First-principles data

compound; symmetry; theory; frontier d-band width W [eV]; largest hopping integral in the frontier d bands [eV]; on-site energy spread within the frontier d manifold [eV]
CuCrO2 (copper chromium oxide); R-3m; PBEsol; 1.18; 0.138; 0.03